Computed values

* Ba2LaSbO6 [R-3], Sb-site Mn: r2SCAN with HSE06 band edges (2+/+) CTL above the VBM 0.68 eV, (2+/+) CTL below the CBM 5.17 eV, (+/0) CTL above the VBM 0.97 eV, (+/0) CTL below the CBM 4.89 eV
* amorphous HfSiO4, Ni on Si's site, mean over sites: DFT (r2SCAN) (remark: the same calculation in HSE06 failed its lab check; a learned potential made the glass) (0/-) CTL above the VBM 0.80 eV, (-/2-) CTL above the VBM 2.31 eV, (2-/3-) CTL above the VBM 4.42 eV
* BiSb7Te12 [C2/m], Te on Bi's site: hybrid DFT (HSE06) (remark: further charges may be stable) (+/-) CTL above the VBM 0.23 eV, (+/-) CTL below the CBM 0.26 eV
* Ba3P6O6N8 [P-3], native N interstitial: r2SCAN with HSE06 band edges (remark: further charges may be stable) (-/2-) CTL above the VBM 2.03 eV, (-/2-) CTL below the CBM 4.00 eV
* ScWN3 [R3c], N on the W site: r2SCAN with HSE06 band edges (+/-) CTL above the VBM 1.53 eV, (+/-) CTL below the CBM 0.91 eV, (-/3-) CTL above the VBM 2.08 eV, (-/3-) CTL below the CBM 0.36 eV
* Zr5Ti7O24 [Pc], Zr-site vanadium, Wyckoff site 2a, x = 0, y = 0.08, z = 0: r2SCAN with HSE06 band edges (remark: further charges may be stable; Its formation energy is below zero at every Fermi level, so either the crystal takes up this defect in bulk, or a competing phase that would limit it isn't listed) (+/0) CTL above the VBM 2.88 eV, (+/0) CTL below the CBM 1.96 eV, (0/-) CTL above the VBM 3.44 eV, (0/-) CTL below the CBM 1.40 eV, (-/2-) CTL above the VBM 4.23 eV, (-/2-) CTL below the CBM 0.61 eV
* InGa3As4 [P-43m], interstitial H: hybrid DFT (HSE06) (+/-) CTL above the VBM 0.89 eV, (+/-) CTL below the CBM 0.11 eV
* Tl3BSe3 [P21/m], interstitial Se: hybrid DFT (HSE06) (0/2-) CTL above the VBM 0.95 eV, (0/2-) CTL below the CBM 0.29 eV
* silicon oxide phosphate [R-3], Si-site Nb, on the 6c site with fractional coordinates (0, 0, 0.18): r2SCAN with HSE06 band edges (2-/3-) CTL above the VBM 6.43 eV, (2-/3-) CTL below the CBM 1.42 eV
* Cu2BeSnS4 [I-42m], Cu on Sn's site: hybrid DFT (HSE06) (0/-) CTL above the VBM 0.23 eV, (0/-) CTL below the CBM 0.93 eV, (-/2-) CTL above the VBM 0.70 eV, (-/2-) CTL below the CBM 0.45 eV
* zincospiroffite (Zn2Te3O8), O-site C, site (0.24, 0.52, 0.46), multiplicity 8, Wyckoff letter f: r2SCAN with HSE06 band edges (0/2-) CTL above the VBM 2.58 eV, (0/2-) CTL below the CBM 2.17 eV
* YSbS3 [P21/m], S-site F, on the 2e position, fractional coordinates 0.81, 0.25, 0.97: hybrid DFT (HSE06) (+/-) CTL above the VBM 1.02 eV, (+/-) CTL below the CBM 0.36 eV
* LiCa2C3H [P4/mbm], C vacancy, site 2d at 0 0.5 0: DD-RSH-CAM (-/2-) CTL above the VBM 2.02 eV, (-/2-) CTL below the CBM 0.31 eV
* Cu2CdSiSe3S [Cm], interstitial H: hybrid DFT (HSE06) (+/-) CTL above the VBM 0.97 eV, (+/-) CTL below the CBM 0.70 eV
* Cu2HfTe2Se [C2/m], Te vacancy defect, site multiplicity 4, Wyckoff letter i, coordinates 0.42, 0, 0.63: hybrid DFT (HSE06) (2+/0) CTL above the VBM 0.09 eV, (2+/0) CTL below the CBM 0.80 eV
* majindeite (Mg2Mo3O8), native Mg interstitial: hybrid DFT (HSE06) (remark: further charges may be stable) (2+/+) CTL above the VBM 2.11 eV, (2+/+) CTL below the CBM 0.87 eV